## Mn2CoPt in P4/mmm
rev-vdW-DF2+SOC results
calculated bandgap: 0.00 eV